DFT results

| compound | space group | method | result |
|---|---|---|---|
| P1 S1 Y2 | P4/mmm | DFT-r2SCAN | absorption cross section per unit volume of a small sphere in water from 400 to 700 nm 13 μm²/μm³; absorption cross section per unit volume of a small sphere in water from 700 to 1350 nm 28 μm²/μm³ |
| Al5 Na1 O12 Ti2 | Pbam | DFT-r2SCAN | average Bader volume of Na 9.1 Å^3; average Bader volume of Al 3.3 Å^3; average Bader volume of Ti 6.8 Å^3; average Bader volume of O 13.6 Å^3 |
| Ba3Pt2Sn7 | Cmmm | DFT-r2SCAN | Im ε<sub>inter</sub> at ħω = 3 eV 13; Im ε<sub>inter</sub> at ħω = 5 eV 5.7 |
| Ga4 Ir1 Ni1 Sc2 | Amm2 | DFT-r2SCAN | average Bader volume of Sc 11.2 Å^3; average Bader volume of Ni 16.2 Å^3; average Bader volume of Ir 23.8 Å^3; average Bader volume of Ga 16.5 Å^3 |
| Cu1 In1 Mg1 Ti1 | P4mm | DFT-r2SCAN | unscreened Drude plasma frequency ħω_p 4.13 eV; unscreened plasma energy (minimum over polarisation directions) 3.48 eV; lowest-energy plasmon 13.22 eV; α<sub>s</sub> (opaque sample) 43 %; daylight transmittance of a 10 nm film 18 %; width of the hyperbolic region 0.00 eV |
| Mo1 Se4 Te2 W2 | P-6m2 | r2SCAN+rVV10 | main component V<sub>zz</sub> of the EFG tensor at Te -19.5 ×10²¹ V/m²; quadrupole asymmetry parameter for tellurium 0.00 |
| Cl2 Ni3 O10 Se4 | C2/m | r2SCAN+U | average Bader volume of Ni 9.4 Å^3; average Bader volume of Se 15.6 Å^3; average Bader volume of Cl 24.9 Å^3; average Bader volume of O 13.8 Å^3 |
| Ce1 S3 Sc1 | Pnma | DFT-r2SCAN | K<sub>0</sub> 78 GPa |
| Ca2 In1 Zn2 | Cmmm | DFT-r2SCAN | Im ε<sub>inter</sub> at ħω = 3 eV 11; Im ε<sub>inter</sub> at ħω = 5 eV 3.8 |
| Ni1 O6 Sb1 Sr2 | C2/m | DFT-HSE06 | computed E<sub>g</sub> 0.96 eV |
| PuBr2Cl4 | C2/m | r2SCAN+rVV10 | mean Bader charge on plutonium atoms 2.21 e; mean Bader charge on bromine atoms 0.00 e; mean Bader charge on chlorine atoms -0.55 e |
| Cl4 Cs3 Np1 O2 | C2/c | r2SCAN+rVV10 | minimum Np–O interatomic distance 1.82 Å; minimum Np–Cl interatomic distance 2.76 Å; minimum Cs–O interatomic distance 3.03 Å |
| K2NpI6 | R-3 | r2SCAN+rVV10 | abs(m<sub>spin</sub>) on Np (SOC) 3.00 μB |
| Gd6 Mo1 O12 | R-3 | DFT-r2SCAN | mean Bader charge on gadolinium atoms 2.15 e; mean Bader charge on molybdenum atoms 2.89 e; mean Bader charge on oxygen atoms -1.32 e |
| Cu1 F3 | R-3c | r2SCAN shifted to the HSE06 gap | direct absorption onset at α = 1 μm⁻¹ 3.83 eV; computed absorption edge offset above E<sub>g</sub> 0.10 eV; direct absorption onset at α = 10 μm⁻¹ 3.86 eV; direct-transition absorption coefficient α(589 nm) 0.00 per μm; ideal solar conversion efficiency of a 0.5 micron thick PV cell without phonon-assisted absorption 0.2 % |
| Mg1 Ni2 Y2 | P4/mbm | DFT-r2SCAN | elastic stiffness C11 99.5 GPa; elastic stiffness C12 60.0 GPa; elastic stiffness C13 61.9 GPa; elastic stiffness C33 97.0 GPa; elastic stiffness C44 37.0 GPa; elastic stiffness C66 39.7 GPa |